Ag5Sn, (010) thin film, ~9 Å thick ({110} of the parent cubic lattice), outermost Ag replaced by In by HISS (remark: doubtful) -> density of electronic states g(E) within roughly 0.2 eV on either side of the Fermi level 0.262 states/eV per atom
Pt4In (I4/m), (100) surface, 6.3 Å film by mBEEF (remark: doubtful) -> density of electronic states g(E) within roughly 0.2 eV on either side of the Fermi level 0.975 states/eV per atom
Hf2IrSi2 (Immm) by PBEsol -> density of electronic states g(E) within roughly 0.2 eV on either side of the Fermi level 0.530 states/eV per atom, arithmetic mean of the Voigt and Reuss shear moduli 108.6 GPa, E_VRH 275.2 GPa, Poisson's ratio (Hill) 0.267, polycrystalline longitudinal sound velocity 5.218 km s⁻¹, polycrystalline transverse sound velocity 2.943 km s⁻¹
La4As2TeS (Imma), (1 1 0) surface plane, thickness t = 9.2 Å by PBEsol (remark: doubtful) -> density of electronic states g(E) within roughly 0.2 eV on either side of the Fermi level 0.357 states/eV per atom
Zr2Mo3Ge4 (P21/c), (1 0 0) surface plane, thickness t = 12.8 Å by r2SCAN+SOC -> density of electronic states g(E) within roughly 0.2 eV on either side of the Fermi level 0.634 states/eV per atom
CaAu2Al (R-3m), (11-20) surface plane, thickness t = 6.7 Å by HSEsol (remark: doubtful) -> density of electronic states g(E) within roughly 0.2 eV on either side of the Fermi level 0.329 states/eV per atom
ScPtSn, (10-10) thin film, thickness ~8 Å, Cu replacing the outermost Pt atoms by TM -> density of electronic states g(E) within roughly 0.2 eV on either side of the Fermi level 0.890 states/eV per atom
SrPtZn (P4/nmm), (100) surface, 8.7 Å film by GAM (remark: doubtful) -> density of electronic states g(E) within roughly 0.2 eV on either side of the Fermi level 0.473 states/eV per atom
Hf3O (P6322), (11-20) surface, 5.5 Å film by HSE06 -> density of electronic states g(E) within roughly 0.2 eV on either side of the Fermi level 0.601 states/eV per atom
LaSnO (P4/nmm), (1 0 0) surface plane, thickness t = 6.1 Å by PBEsol -> density of electronic states g(E) within roughly 0.2 eV on either side of the Fermi level 0.189 states/eV per atom
VCu2 (P6/mmm) by r2SCAN+rVV10 -> density of electronic states g(E) within roughly 0.2 eV on either side of the Fermi level 0.362 states/eV per atom, average Fermi velocity 3.968 10⁵ m/s
WTi2VC4 (C2/m), (0 1 0) surface plane, thickness t = 7.5 Å by PBEsol -> density of electronic states g(E) within roughly 0.2 eV on either side of the Fermi level 0.457 states/eV per atom
Zr2TiN (Immm), (010) surface, 4.1 Å film by r2SCAN -> density of electronic states g(E) within roughly 0.2 eV on either side of the Fermi level 0.649 states/eV per atom
Mg5La2Y (I4/mmm), (1 1 0) surface plane, thickness t = 7.7 Å by PBEsol -> density of electronic states g(E) within roughly 0.2 eV on either side of the Fermi level 1.222 states/eV per atom
Nb2Ru, (001) film, about 10 Å thick by PBEsol -> density of electronic states g(E) within roughly 0.2 eV on either side of the Fermi level 1.510 states/eV per atom
HfPd5In4 (P4/mmm), (1 1 0) surface plane, thickness t = 9.4 Å by HSE12s (remark: doubtful) -> density of electronic states g(E) within roughly 0.2 eV on either side of the Fermi level 0.316 states/eV per atom
Sc2Au3Ag (P4mm), (1 1 0) surface plane, thickness t = 9.9 Å by HSEsol -> density of electronic states g(E) within roughly 0.2 eV on either side of the Fermi level 0.439 states/eV per atom
Ba3LaO4 (C2/m), (0 1 0) surface plane, thickness t = 5.7 Å by r2SCAN+D3(BJ)-ATM -> density of electronic states g(E) within roughly 0.2 eV on either side of the Fermi level 0.261 states/eV per atom
Y7Pd2Se2 (Imm2), (0 1 0) surface plane, thickness t = 22.7 Å by r2SCAN -> density of electronic states g(E) within roughly 0.2 eV on either side of the Fermi level 0.917 states/eV per atom
Hf2CoAu (P21/m), (001) surface, 12.2 Å film by HISS -> density of electronic states g(E) within roughly 0.2 eV on either side of the Fermi level 0.471 states/eV per atom
CaLa2Zn (Immm), (0 0 1) surface plane, thickness t = 12.3 Å by HSE06 -> density of electronic states g(E) within roughly 0.2 eV on either side of the Fermi level 1.025 states/eV per atom
Sc2Pd3Sn2 (R3m) by PBEsol -> density of electronic states g(E) within roughly 0.2 eV on either side of the Fermi level 0.668 states/eV per atom, arithmetic mean of the Voigt and Reuss shear moduli 35.53 GPa, E_VRH 97.08 GPa, elastic modulus C11 180.7 GPa, elastic modulus C12 107.9 GPa, elastic modulus C13 81.26 GPa
AuBi (Fddd), (0 0 1) surface plane, thickness t = 11.6 Å by HISS -> density of electronic states g(E) within roughly 0.2 eV on either side of the Fermi level 0.393 states/eV per atom
Ca2Zn3Ge (Pmc21), (1 1 0) surface plane, thickness t = 7.6 Å by LDA -> density of electronic states g(E) within roughly 0.2 eV on either side of the Fermi level 0.596 states/eV per atom